{"formula": "(10-10)-oriented KTe2Y surface", "sg": "R-3m", "case": "7.7-Å-thick slab", "xc": "r²SCAN", "ionization potential [eV]": 4.62}
{"formula": "Al3Au2Hf2IrZr", "sg": "Amm2", "case": "Na-on-Zr substitution (Na_Zr), 1 out of 4", "xc": "MS1", "density of states within about 0.4 eV of the Fermi level [states/eV per atom]": 0.525}
{"formula": "PuOF", "sg": "P4/nmm", "xc": "PBEsol+SOC", "remark": "doubtful", "density of states within about 0.2 eV of the Fermi level [states/eV per atom]": 1.548}
{"formula": "Hf2N3Sc", "sg": "P-3m1", "xc": "GGA-PBEsol", "remark": "without LO-TO splitting", "top optical phonon [cm⁻¹]": 541}